Calculated properties

| formula | space group | theory | result |
|---|---|---|---|
| trigonal CaMnSe2 | P-3m1, no. 164 | r²SCAN + spin-orbit coupling | orbital moments (spins along [0.50 1 0.19], Mn) 0.012 μB; orbital moments (spins along [−0.36 −0.72 1], Mn) 0.012 μB |
| orthorhombic SrFe2B6 | Immm, no. 71 | r²SCAN + spin-orbit coupling | orbital moments (spins along [0 −0.62 1], Fe) 0.018 μB; orbital moments (spins along a, Fe) 0.030 μB |